PBEsol run on Na2ScBiSe2S2 (P2/m), +1% biaxial strain in the (001) plane finished: onset of strong absorption (10 per μm) = 2.267 eV, reflectance at 589 nm = 35.27 %, refractive index at 589 nm = 3.918, extinction coefficient at 589 nm = 0.157, refractive index at 193 nm = 1.117, extinction coefficient at 193 nm = 1.383
PBEsol run on ordered MgTe0.2Se0.8 (Immm, orthorhombic), (100) biaxial strain, ε = +1% (remark: doubtful) finished: electron effective mass = 0.28 m_e
PBEsol run on Hf2Pt3Ru3 (Pmmm) finished: theoretical band gap = 0.0 eV
r²SCAN run on CoGaAl (P42/mmc), +1% uniaxial strain along [001] finished: volume = 15 Å³/atom
MACE-MPA-0 (machine-learned potential) run on barium aluminum zirconium oxide BaAl2ZrO6 (R32, rhombohedral) finished: volume = 11 Å³/atom
r2SCANh run on WO3 (Pbcn), at 12 GPa finished: theoretical smallest direct gap = 2.862 eV [observed: WO3 (P21/c) at ambient pressure: smallest direct gap 3.5 eV (direct optical gap, photoelectrochemical)]
AM05 run on FeBi3O7 (C2221) (remark: not the ground state) finished: volume = 14 Å³/atom
MS0 run on barium titanate (I4/m, tetragonal) (remark: doubtful: it includes the strain energy of another functional's geometry) finished: formation energy = -3.2 eV/atom [observed: BaTiO3 (P4mm): formation enthalpy -1659.8 kJ/mol, or -3.4405 eV/atom (298 K)]
BLYP run on lithium magnesium lead sulfide Li2MgPbS4 (I-4, tetragonal) finished: hole mass (harmonic mean over directions) = 0.673 m_e
AM05 run on Cd3PdGa3Sn2 (P-62m) (remark: doubtful) finished: density of states within about 0.2 eV of the Fermi level = 0.370 states/eV per atom
r2SCAN+SOC run on Y-Pt-Pd-Sn compound Y2Pt3PdSn2 (P3m1, trigonal), using the Y2Pt3PdGa2 cell parameters finished: density of states within about 0.2 eV of the Fermi level = 0.386 states/eV per atom
rMS-RPBEl run on SrMg2Au2Si2 (R-3m) finished: density of states within about 0.2 eV of the Fermi level = 0.204 states/eV per atom
rev-vdW-DF2 run on selenium dioxide (Pmc21, orthorhombic), biaxially strained by +1.5% in the (100) plane, cell otherwise fixed (remark: doubtful: it relaxed to a cell whose proportions differ from the given one's by over 8%) finished: theoretical band gap = 3.5 eV
HSE06 run on aluminum silicide Al6Si5 (R-3c, rhombohedral), -1% strain applied along the [0001] axis finished: lattice constant a = 11.29 Å, lattice constant c = 11.35 Å, density = 2.402 g/cm³, mean distance to the nearest neighbour = 2.450 Å, shortest distance from Si to its first shell of neighbours = 2.362 Å, longest distance from Si to its first shell of neighbours = 2.589 Å
PET-MAD-S 1.6+D3(BJ) (machine-learned potential) run on CdB2C8N8 (P-3m1, trigonal) finished: elastic constant C44 = 10.45 GPa, Poisson's ratio (Hill average) = 0.273
PBEsol run on gold silver fluoride AuAgF6 (P3, trigonal) (remark: doubtful: two programs disagree under PBEsol) finished: energy relative to the R-3 order = 31.37 meV/atom